Calculated properties

non-crystalline In–Ga–Zn oxide with [In]:[Ga]:[Zn] = 1:2:1, In atom (neighbours O at 2.09, 2.14, 2.14 and 2.14 Å; nearest metal Ga at 3.13 Å; 1.73 Å from the defect) with the most spin in its sphere at an O vacancy with one H 3.7 Å away (charge 0; as H on metal; the missing O was bonded to 1 In and 2 Ga; the metals nearest to the vacant site are In at 1.7 Å, Ga at 1.8 Å, In at 2.7 Å, Ga at 2.8 Å and Ga at 3.2 Å) | DFT (r2SCAN) (remark: not checked against measurements; a learned potential made the glass; it may ionize in a larger cell; this method's Ga and In couplings were 30 to 70% too small in two measured radicals; the isotropic part lacks core polarization; this form is never the stable one in HSE06) | isotropic ¹¹⁵In hyperfine coupling: 2163 MHz | principal ¹¹⁵In hyperfine value (smallest in size): 2106 MHz | principal ¹¹⁵In hyperfine value (middle in size): 2108 MHz | principal ¹¹⁵In hyperfine value (largest in size): 2277 MHz